Crystal; Symmetry; System; Method; Result
intermetallic Eu2Ag2Cd; P4/mbm, #127; -; PBE+U; cell volume per atom 28.9 Å³ per atom
calcium zirconium carbide CaZrC4; P-1, #2; +1.2% biaxial strain in the (001) plane; DFT-PBEsol; "cell parameter a 3.557 Å; b-axis length 3.962 Å; unit cell dimension c 6.356 Å; ρ_calc 3.874 g/cm3; average nearest-neighbor distance 1.662 Å; shortest Zr–neighbor distance in the first coordination shell 2.272 Å"
W3RuCN3; P3m1, #156; -; DFT-PBE; computed E_gap 0.00 eV
barium strontium hafnium oxide BaSrHf2O6; P4/mmm, #123; -; DFT-PBEsol; computed min. direct gap 3.859 eV